Calculated properties

According to PET-MAD-S 1.6 (machine-learned potential), Sc4In2CN [P-3m1] has a single-crystal elastic constant C44 of 58.32 GPa, a νH of 0.190, a longitudinal acoustic velocity (polycrystalline average) of 5.703 km/s, a vt (polycrystal) of 3.529 km/s and a Debye temperature from elastic constants of 444.6 K. According to PET-OMAD-S (machine-learned potential), CsBC [P-6m2] has a single-crystal elastic constant C44 of 64.32 GPa, a νH of 0.174, a longitudinal acoustic velocity (polycrystalline average) of 6.539 km/s, a vt (polycrystal) of 4.106 km/s and a Debye temperature from elastic constants of 552.3 K. According to MACE-MPA-0 (machine-learned potential), MnIr8 [I4/mmm] has a single-crystal elastic constant C44 of 227.9 GPa, a νH of 0.261, a longitudinal acoustic velocity (polycrystalline average) of 5.496 km/s, a vt (polycrystal) of 3.127 km/s and a Debye temperature from elastic constants of 426.9 K. According to PET-OMat-S (machine-learned potential), RbPbSbCl6 [P312] has a single-crystal elastic constant C44 of 4.59 GPa, a νH of 0.335, a longitudinal acoustic velocity (polycrystalline average) of 2.319 km/s, a vt (polycrystal) of 1.155 km/s and a Debye temperature from elastic constants of 115.6 K. According to EAM (force field), WPd3Cu2 [P4/mmm] (remark: doubtful: it relaxed to a cell whose proportions differ from the given one's by over 8%) has a single-crystal elastic constant C44 of 68.15 GPa, a νH of 0.384, a longitudinal acoustic velocity (polycrystalline average) of 4.174 km/s, a vt (polycrystal) of 1.812 km/s and a Debye temperature from elastic constants of 249.4 K. At the MACE-MPA-0 (machine-learned potential) level, MoNi6Zn [P4/mmm] shows a single-crystal elastic constant C44 of 118.4 GPa, a νH of 0.289, a longitudinal acoustic velocity (polycrystalline average) of 5.901 km/s, a vt (polycrystal) of 3.212 km/s and a Debye temperature from elastic constants of 470.5 K. At the PET-MAD-S 1.6 (machine-learned potential) level, In3Al3P5N [P3m1] shows a single-crystal elastic constant C44 of 34.33 GPa, a νH of 0.282, a Vickers hardness predicted by an empirical model of 6.168 GPa, a longitudinal acoustic velocity (polycrystalline average) of 5.886 km/s, a vt (polycrystal) of 3.244 km/s and a Debye temperature from elastic constants of 389.0 K. According to SevenNet-l3i5 (machine-learned potential), TiWAl [I4mm] (remark: doubtful: it relaxed to a cell whose proportions differ from the given one's by over 8%) has a single-crystal elastic constant C44 of 80.24 GPa and a νH of 0.347. According to PET-MAD-S 1.6+D3(BJ) (machine-learned potential), MgCd2F6 [P-31m] has a single-crystal elastic constant C44 of 46.62 GPa, a νH of 0.344, a longitudinal acoustic velocity (polycrystalline average) of 5.082 km/s, a vt (polycrystal) of 2.481 km/s and a Debye temperature from elastic constants of 353.2 K. According to HSE06 hybrid DFT, ZrNbMoRu [F-43m] has a single-crystal elastic constant C44 of 66.41 GPa, a νH of 0.311, a longitudinal acoustic velocity (polycrystalline average) of 5.964 km/s, a vt (polycrystal) of 3.125 km/s and a Debye temperature from elastic constants of 407.5 K. According to SevenNet-0 (machine-learned potential), Zr4Ag3In [P4/mmm] has a single-crystal elastic constant C44 of 51.11 GPa, a νH of 0.390, a longitudinal acoustic velocity (polycrystalline average) of 4.161 km/s, a vt (polycrystal) of 1.766 km/s and a Debye temperature from elastic constants of 216.5 K. According to MACE-MPA-0 (machine-learned potential), Ca3Ag2Ge [P4/mmm] has a single-crystal elastic constant C44 of 25.27 GPa, a νH of 0.278, a longitudinal acoustic velocity (polycrystalline average) of 3.681 km/s, a vt (polycrystal) of 2.041 km/s and a Debye temperature from elastic constants of 231.0 K. According to MACE-MPA-0 (machine-learned potential), YSc2Al6 [P6/mmm] has a single-crystal elastic constant C44 of 69.53 GPa, a νH of 0.172, a longitudinal acoustic velocity (polycrystalline average) of 7.022 km/s, a vt (polycrystal) of 4.418 km/s and a Debye temperature from elastic constants of 541.1 K. At the GGA-PBEsol level, MoRu5Si4 [P4/mmm] shows a single-crystal elastic constant C44 of 91.21 GPa, a νH of 0.312, a longitudinal acoustic velocity (polycrystalline average) of 6.920 km/s, a vt (polycrystal) of 3.617 km/s and a Debye temperature from elastic constants of 516.4 K. According to PET-OMat-S (machine-learned potential), Ga5P4As [I-4] has a single-crystal elastic constant C44 of 59.89 GPa, a νH of 0.232, a Vickers hardness predicted by an empirical model of 7.135 GPa, a longitudinal acoustic velocity (polycrystalline average) of 5.644 km/s, a vt (polycrystal) of 3.336 km/s and a Debye temperature from elastic constants of 396.2 K. According to PET-OMat-S (machine-learned potential), CaYTeSe [R3m] has a single-crystal elastic constant C44 of 43.25 GPa, a νH of 0.259, a longitudinal acoustic velocity (polycrystalline average) of 4.288 km/s, a vt (polycrystal) of 2.445 km/s and a Debye temperature from elastic constants of 267.3 K. At the PET-OMat-S (machine-learned potential) level, MoTiSi3C5 [P3m1] shows a single-crystal elastic constant C44 of 52.69 GPa, a νH of 0.308, a longitudinal acoustic velocity (polycrystalline average) of 8.442 km/s, a vt (polycrystal) of 4.449 km/s and a Debye temperature from elastic constants of 655.5 K. At the PET-MAD-S 1.6 (machine-learned potential) level, ZrMo2N [P4/nmm] shows a single-crystal elastic constant C44 of 102.5 GPa, a νH of 0.266, a longitudinal acoustic velocity (polycrystalline average) of 6.578 km/s, a vt (polycrystal) of 3.715 km/s and a Debye temperature from elastic constants of 509.3 K. According to GGA-PBEsol, Cs3KPt2H4 [P-4m2] has a single-crystal elastic constant C44 of -1.60 GPa. According to SevenNet-l3i5+D3(BJ) (machine-learned potential), LaAlCO [R-3m] has a single-crystal elastic constant C44 of 73.43 GPa, a νH of 0.284, a longitudinal acoustic velocity (polycrystalline average) of 6.364 km/s, a vt (polycrystal) of 3.495 km/s and a Debye temperature from elastic constants of 470.8 K. According to PET-MAD-S 1.6 (machine-learned potential), Ca2Au2AsP [P3m1] has a single-crystal elastic constant C44 of 25.95 GPa, a νH of 0.287, a longitudinal acoustic velocity (polycrystalline average) of 3.892 km/s, a vt (polycrystal) of 2.127 km/s and a Debye temperature from elastic constants of 253.3 K. According to BEEF-vdW, CuIn2AsTe2 [I-4m2] has a single-crystal elastic constant C44 of 26.23 GPa, a νH of 0.294, a longitudinal acoustic velocity (polycrystalline average) of 3.493 km/s, a vt (polycrystal) of 1.886 km/s and a Debye temperature from elastic constants of 198.3 K. At the PET-OMat-S (machine-learned potential) level, TaCo2As2 [P-3m1] shows a single-crystal elastic constant C44 of 46.78 GPa, a νH of 0.370, a longitudinal acoustic velocity (polycrystalline average) of 4.752 km/s, a vt (polycrystal) of 2.158 km/s and a Debye temperature from elastic constants of 292.8 K. According to PET-OMat-S+D3(BJ) (machine-learned potential), RbBiSTe [R3m] has a single-crystal elastic constant C44 of 22.22 GPa, a νH of 0.264, a longitudinal acoustic velocity (polycrystalline average) of 3.169 km/s, a vt (polycrystal) of 1.796 km/s and a Debye temperature from elastic constants of 185.7 K. At the GGA-PBEsol level, ZnHg5S2Te4 [P3m1] shows a single-crystal elastic constant C44 of 13.05 GPa, a νH of 0.354, a longitudinal acoustic velocity (polycrystalline average) of 2.979 km/s, a vt (polycrystal) of 1.415 km/s and a Debye temperature from elastic constants of 152.2 K. At the PET-OMAD-S (machine-learned potential) level, TiNb2Mo5 [I4/mmm] shows a single-crystal elastic constant C44 of 42.93 GPa, a νH of 0.372, a longitudinal acoustic velocity (polycrystalline average) of 5.516 km/s, a vt (polycrystal) of 2.493 km/s and a Debye temperature from elastic constants of 333.7 K. According to GGA-PBEsol, Ag2InGaTe4 [I-42m] has a single-crystal elastic constant C44 of 21.55 GPa, a νH of 0.352, a longitudinal acoustic velocity (polycrystalline average) of 3.345 km/s, a vt (polycrystal) of 1.598 km/s and a Debye temperature from elastic constants of 169.6 K. According to SOGGA, BaCaF2 [R-3m] has a single-crystal elastic constant C44 of 19.71 GPa, a νH of 0.310, a longitudinal acoustic velocity (polycrystalline average) of 4.316 km/s, a vt (polycrystal) of 2.263 km/s and a Debye temperature from elastic constants of 256.3 K. According to PET-OMat-S (machine-learned potential), Mo4Ni3 [P6/mmm] has a single-crystal elastic constant C44 of 77.94 GPa, a νH of 0.331, a longitudinal acoustic velocity (polycrystalline average) of 6.036 km/s, a vt (polycrystal) of 3.034 km/s and a Debye temperature from elastic constants of 425.7 K. At the MACE-MPA-0 (machine-learned potential) level, anti-Ruddlesden-Popper Sr4Sb2O shows a single-crystal elastic constant C44 of 22.06 GPa, a νH of 0.234, a longitudinal acoustic velocity (polycrystalline average) of 4.049 km/s, a vt (polycrystal) of 2.386 km/s and a Debye temperature from elastic constants of 250.7 K. According to GGA-PBEsol, Hg2Zn3SSe4 [R3m] has a single-crystal elastic constant C44 of 18.10 GPa, a νH of 0.343, a longitudinal acoustic velocity (polycrystalline average) of 3.684 km/s, a vt (polycrystal) of 1.800 km/s and a Debye temperature from elastic constants of 208.2 K. At the DFT-LDA level, In3Al2P2Sb3 [R3m] shows a single-crystal elastic constant C44 of 25.79 GPa, a νH of 0.287, a Vickers hardness predicted by an empirical model of 4.347 GPa, a longitudinal acoustic velocity (polycrystalline average) of 4.432 km/s, a vt (polycrystal) of 2.421 km/s and a Debye temperature from elastic constants of 265.0 K.